Calculated properties

When the (0001) surface of Nb2PtGa3 in P63/mmc (ending in Nb over Pt) is calculated with r2SCAN meta-GGA, the work function is 4.05 eV.
We ran r2SCAN meta-GGA on a MgCu2-type ThRu2(100) slab (terminated by 2 Ru, with Th beneath) and found that its work function is 4.02 eV.
When the (100) surface of Fe3Ir in P4/mmm (ending in FeIr over 2 Fe) is calculated with r2SCAN meta-GGA, the work function is 5.05 eV.
When an Y3RhSi3(001) slab in C2/m (YSi-terminated, with YSi beneath) is calculated with r2SCAN meta-GGA, the work function is 3.00 eV.
When an YbSn(001) slab in P4/mmm (terminated by a half-occupied layer of Yb, with Sn beneath) is calculated with r2SCAN meta-GGA, the work function is 2.61 eV.
When a LaNiRuB2(001) slab in I-4m2 (La-terminated, with B beneath) is calculated with r2SCAN meta-GGA, the work function is 2.77 eV.
We ran r2SCAN meta-GGA on a MoCr2MnAl2(100) slab in P4mm (terminated by a half-occupied layer of CrMnAl, with MoCrAl beneath) and found that its work function is 4.06 eV.
When a TbAuGe(0001) slab in P63mc (terminated by a half-occupied layer of Tb, with Ge beneath) is calculated with r2SCAN meta-GGA, the work function is 2.51 eV.
When the (110) surface of L12 Cu3Al in Pm-3m (ending in half a plane of CuAl over 2 Cu) is calculated with r2SCAN meta-GGA, the work function is 4.59 eV.
We ran r2SCAN meta-GGA on the (21-31) surface of Y6AsO12 in R-3 (ending in O over O and 2 O) and found that its work function is 5.88 eV.
When a PrPdPb(0001) slab in P-62m (Pr3Pd-terminated, with Pd2Pb3 beneath) is calculated with r2SCAN meta-GGA, the work function is 2.87 eV.
We ran r2SCAN meta-GGA on the (100) surface of Sc3Ir4Zn in P4/mmm (ending in 4 Ir over Sc3Zn) and found that its work function is 4.48 eV.
We ran r2SCAN meta-GGA on a ZrBe5(10-11) slab in P6/mmm (terminated by a half-occupied layer of Be, with Be and ZrBe2 beneath) and found that its work function is 4.63 eV.
We ran r2SCAN meta-GGA on the (101) surface of Fe3Co4Si in I4/mmm (ending in half a plane of Co over Si) and found that its work function is 4.48 eV.
We ran r2SCAN meta-GGA on a NaV3(PO4)3(110) slab in Ima2 (Na-terminated, with 2 O, O and 2 P beneath) and found that its work function is 5.51 eV.
We ran r2SCAN meta-GGA on a MoSi(110) slab in P4/nmm (MoSi-terminated, with MoSi beneath) and found that its work function is 4.50 eV.
We ran r2SCAN meta-GGA on a B2 OsAl(110) slab (OsAl-terminated, with OsAl beneath) and found that its work function is 4.90 eV.
We ran r2SCAN meta-GGA on a BaAu5(10-10) slab in P6/mmm (terminated by a half-occupied layer of Au, with BaAu beneath) and found that its work function is 3.48 eV.
We ran r2SCAN+rVV10 on the (001) surface of In3SbTe2 in Immm (ending in Te over In) and found that its work function is 4.50 eV.
We ran r2SCAN meta-GGA on the (103) surface of Hf2Ag in I4/mmm (ending in Hf2Ag over Hf2Ag) and found that its work function is 4.13 eV.
We ran r2SCAN meta-GGA on the (010) surface of Ag2PO4 in Fddd (ending in 2 O over Ag) and found that its work function is 6.81 eV.
When a Mg2Ni3Rh(0001) slab in R-3m (terminated by 3 Ni, with Mg beneath) is calculated with r2SCAN meta-GGA, the work function is 4.80 eV.
When the (11-20) surface of Eu2Co12P7 in P-6 (ending in CoP over P) is calculated with r2SCAN meta-GGA, the work function is 4.59 eV.
We ran r2SCAN meta-GGA on the (110) surface of Th2Ag in I4/mcm (ending in half a plane of Th over 2 Ag) and found that its work function is 3.53 eV.